DFT results

Formula  Case  Theory  Remark  In 3d chemical shift in binding energy, referenced to the average of all In sites in the defect-free film [eV]
amorphous 10:1:1 indium-gallium-zinc oxide  In atom (neighbours O at 2.10, 2.11, 2.11 and 2.22 Å; H at 1.97 Å; nearest metal In at 3.24 Å; 1.97 Å from the defect) at an O vacancy holding one H (charge -1; as H on metal; the missing O was bonded to 3 In; nearest metals In at 2.1 Å, In at 2.2 Å, In at 2.4 Å, Ga at 2.9 Å and In at 3.5 Å)  HSE06 ΔSCF on r2SCAN geometries  not checked against measurements; a learned potential made the glass; it may ionize in a larger cell; metals trap two of the electrons, and in HSE06 such forms are almost never as stable as charge +1; includes a lasting rearrangement of the glass; without the cell's charged background, about 0.2 eV higher per unit of positive charge  0.08
amorphous In-Ga-Zn oxide (In:Ga:Zn = 1:3:6)  In atom (neighbours O at 2.02, 2.11, 2.11, 2.25, 2.27 and 2.37 Å; nearest metal Ga at 2.93 Å), defect-free, quenched sample 3  HSE06 ΔSCF on r2SCAN geometries  not checked against measurements; a learned potential made the glass  -0.02